DFT results

| compound | space group | case | functional | vacuum work function [eV] | lab value |
|---|---|---|---|---|---|
| LiSc2Re | Fm-3m | (111) surface | r2SCAN | 3.11 | - |
| tetragonal La₂SnTe | P4/mmm | (110) facet | r²SCAN+rVV10 | 3.54 | - |
| La2SbSe | P4/mmm | (110) surface | r²SCAN+rVV10 | 2.99 | - |
| BaRhIn2 | Cmcm | (010) surface | r²SCAN+rVV10 | 2.13 | - |
| ScAu4 | I4/m | (121) surface | r2SCAN | 4.66 | - |
| ScIn3 | I4/mmm | (111) surface | r²SCAN+rVV10 | 3.98 | - |
| AlB2-type B₂Ti | - | (10-11) facet | r²SCAN+rVV10 | 4.59 | B2Ti (P6/mmm): work function = 3.95 eV (Richardson constant A = 35 A/cm2/K2, thermionic emission) |
| HfCu2Zn | Fm-3m | (311) surface | r²SCAN+rVV10 | 4.34 | - |
| tetragonal Ge₂LaMg₂ | P4/mmm | (111) facet | r2SCAN | 3.82 | - |
| orthorhombic AlIr₂Y₂ | Immm | (112) facet | r2SCAN | 3.58 | - |
| LaRhGe2 | Cmcm | (131) surface | r²SCAN+rVV10 | 3.83 | - |
| tetragonal LiSn₃ | I4/mmm | (100) facet | r²SCAN+rVV10 | 4.02 | - |
| CsCl-type AuSc | - | (211) facet | r2SCAN | 3.48 | - |
| orthorhombic Ca₂Ir₂Mg | Immm | (001) facet | r2SCAN | 2.07 | - |
| hexagonal B₂Os | P6₃/mmc | (10-10) facet | r²SCAN+rVV10 | 5.37 | - |
| ScAu2Al | Fm-3m | (331) surface | r2SCAN | 4.33 | - |